* NbVI6 [P-31m], neutral I interstitial, 24-atom cell: r2SCAN+D3(BJ)-ATM (remark: doubtful: the moment doesn't fit the electron count, so bands are partly filled on this k-mesh) total magnetic moment per cell 5.205 μB, maximum spin magnetic moment on a single atom 2.483 μB
* Y₅Si₃ [Fmmm, no. 69], germanium substituting for silicon (10-fold site), 1/12 substitution: PET-OMAD-S (machine-learned potential) substitutional energy -0.29 eV